Computed values

HSE06 run on strontium cadmium germanide (SrCd2Ge2) in I4/mmm, (1 0 0) surface plane, thickness t = 4.5 Å (remark: doubtful: it includes the strain energy of another functional's geometry) finished: E_surf = 0.67 J m-2
LDA run on cesium molybdenum sulfide (CsMo3S3) in P63/m, (0001) surface plane, thickness t = 6.6 Å (remark: doubtful: it includes the strain energy of another functional's geometry) finished: E_surf = 1.09 J m-2
r²SCAN run on NbNi4 intermetallic in Imma, (1 0 0) surface plane, thickness t = 7.6 Å finished: E_surf = 2.50 J m-2
PET-MAD-S 1.6 (machine-learned potential) run on Ag2Cu intermetallic in P4/nmm, (0 0 1) surface plane, thickness t = 11.1 Å finished: E_surf = 1.04 J m-2